optB88-vdW//rev-vdW-DF2 run on elementary step AlH(CH3)2* → AlH(CH3)* + CH3* on Al3Sc(111) (Al/Sc termination) precovered with 2.5 acetylacetonate per nm², 2.03 nm² cell, acac: acetylacetonate (remark: the same calculation in rev-vdW-DF2 missed its lab check on clean surfaces' barriers) finished: activation barrier from the adsorbed reactant = 0.39 eV, reverse activation barrier from the separately adsorbed products = 0.93 eV, energy of the transition state relative to the gas-phase reactant = -1.06 eV
PBEsol on HSE06 geometries run on magnesia in Fm-3m, No. 225, Ti–Na complex (TiMg–NaMg), charge 0, spin 1/2, about Cs symmetry, nucleus: Ti with 6 O at 1.98 to 2.12 Å, part of the defect and with the most spin (remark: transition-metal guests' couplings missed their lab check; the orbital term is left out, and may be large) finished: axial ⁴⁷Ti hyperfine coupling b (A∥ = a + 2b) = 16.1 MHz
r2SCAN-D4//ωB97X-D3(BJ) run on gas-phase ligand exchange MoO2(acac)2 + BCl3 → MoO2(acac)Cl + BCl2OC(CH3)(CHC(CH3)(O)), acac: acetylacetonate (remark: not checked against measurements; part of the path wasn't followed, so the barrier may be higher) finished: transition-state enthalpy at 298 K (relative to the separated reactants, singlet path) = 30.5 kJ/mol
DFT-HSE06 run on baddeleyite-type hafnium dioxide, Cu–Si complex (Cu_{i}–Si_{Hf}), charge +2, spin 1/2, about C1 symmetry, nucleus: O with 1 Si at 1.84 Å, 1 Cu at 1.91 Å and 2 Hf at 2.40 to 2.42 Å, 1.91 Å from the atom with the most spin finished: isotropic ¹⁷O hyperfine coupling a = -31.4 MHz, axial ¹⁷O hyperfine coupling b (A∥ = a + 2b) = -17.7 MHz, quadrupole coupling eQVzz/h of ¹⁷O = 4.99 MHz, field-gradient asymmetry η = 0.71, net spin on the atom (in its Voronoi cell) = 0.094 electrons, net s spin on the atom (in its PAW sphere) = 0.004 electrons
LAK ΔSCF on r2SCAN geometries run on amorphous In-Zn-O with In:Zn = 1:5, O atom (neighbours Zn at 1.95 Å (which has 4 O), Zn at 1.95 Å (4 O), Zn at 2.03 Å (5 O), Zn at 2.29 Å (4 O); 3.33 Å from the defect) at an O vacancy holding one H (charge +1; as H on metal; the missing O was bonded to 1 In and 3 Zn; nearest metals Zn at 2.1 Å, Zn at 2.2 Å, Zn at 2.4 Å, In at 2.4 Å and Zn at 3.1 Å) (remark: not checked against measurements; a learned potential made the glass; without the cell's charged background, about 0.2 eV higher per unit of positive charge) finished: core-level O 1s binding-energy shift (relative to its element's mean in the defect-free film) = 0.06 eV
ωB97M-V/SMD//B3LYP-D4 run on the aqueous cleavage of the Zn-O bond of Zn(OH)(H2O)2-OSn(OH)3 (a cluster model of an oxide of In, Ga, Zn or Sn, such as IGZO or ITO) by water, 3 further explicit waters, in pure water, hydrolysis (remark: this method missed its lab check; includes the metal's uptake of water; the metal may hold too few waters; forms with a further bridge, which can be much lower, were left out) finished: electronic energy of the reactant complex relative to the separated reactants = -161.3 kJ/mol
r2SCAN on HSE06 geometries run on alpha-quartz germanium oxide, Hf–Hf complex (HfGe–HfGe), spin-1/2 center with charge +1 and roughly C1 symmetry (remark: a lower, rearranged state exists) finished: net spin on all the Ge atoms = 0.00 electrons, net spin on all the Hf atoms = -0.03 electrons, net spin on all the O atoms = 1.03 electrons
HSE06 ΔSCF run on HfO2 with an interfacial layer of SiO2 on Si0.75Ge0.25(001) strained to match silicon, added F atom (bonded to 1 Si at 1.68 Å; 1.1 Å into the amorphous SiO2 from the Si0.75Ge0.25/SiO2 interface at the channel's upper face) at an O vacancy with added F (charge -1; 0.6 Å into the amorphous SiO2 from the Si0.75Ge0.25/SiO2 interface at the channel's upper face) in a stack (remark: atoms' shifts narrowly missed their lab check; one small model of the interface; the alloy is an ordered stand-in) finished: core-level F 1s binding energy (from the valence band maximum of Si0.75Ge0.25, calibrated to one measured line) = 683.68 eV